First-principles data

| formula | symmetry | system | method | remark | density of states within about 0.4 eV of the Fermi energy [states/eV per atom] |
|---|---|---|---|---|---|
| TaGe2 | P3212 | Al substituting for Ge, 1 in 18 | PBEsol | - | 0.317 |
| ThNi2B2C | I4/mmm | Fe substituting for Ni, 1 in 10 | r2SCAN+rVV10 | - | 0.478 |
| MoWN2 | P6_3/mmc | neutral interstitial B (B_{i}), 32-atom cell | PBEsol | - | 0.360 |
| NbTaVC3 | P3m1 | - | PBE | - | 0.409 |
| α-chromium | - | - | LDA | doubtful | 0.775 |
| Hf4Ni7Ge6 | Im-3m | Pd substituting for Ni (6-fold site), 14.3% Pd | r2SCAN | - | 0.703 |
| VTa2C3 | C2/m | - | LDA | - | 0.443 |
| Ta2WMoSe8 | Pmm2 | - | vdW-DF-C09 | doubtful: the average over energy may be far from the value at the Fermi level itself, and can even change the other way | 0.470 |
| YRu2Si2 | I4/mmm | neutral Ru-on-Y antisite, 25-atom cell | PBEsol | - | 0.551 |
| ReTiSi | P-62m | neutral antisite Re on the Si sublattice (Re_{Si}) (6-fold site), 27-atom cell | r2SCAN+D3(BJ)-ATM | - | 0.338 |
| Ta2Se | P4/nmm | - | PBE+D3(BJ) | - | 0.530 |
| delta-AuSn | P63/mmc | - | PBEsol | - | 0.338 |
| ZrHf7CN7 | P1 | - | r2SCAN | - | 0.221 |
| L12 InAg3 | - | - | PBE | - | 0.313 |
| W3NbS2Se6 | P3m1 | Se-site Te (Te_{Se}) (site 1 of 6), 1 in 18 | GFN1-xTB (tight binding) | - | 0.367 |
| LaNi2Si2 | Fmmm | - | PBE | doubtful | 0.721 |